Simulation summary

r2SCAN ΔSCF predicts that a Zr atom (bonded to 3 N at 2.21 to 2.26 Å and 1 O at 2.35 Å; 0.2 Å from the defect's centre; in the electrode's outer plane that the polarization points towards) at a Ti vacancy (in the electrode's outer plane that the polarization points towards) in a stack of orthorhombic-phase Hf<sub>0.5</sub>Zr<sub>0.5</sub>O<sub>2</sub> with TiN(111) top and bottom electrodes (remark: atoms' shifts narrowly missed their lab check; one small model of the interface; atoms move off their sites; the stack's own moments are left out; the oxide's binding energies are probably too high) has a shift in Zr 3d core-electron binding energy (CEBE) on going from ZrF<sub>4</sub> gas (vacuum-level zero) to the solid (Fermi-level zero) of -11.65 eV.